{"compound": "Na2LiN3C3O3", "space_group": "Cm", "method": "DFT-PBE", "average volume per atom [Å^3/atom]": 14}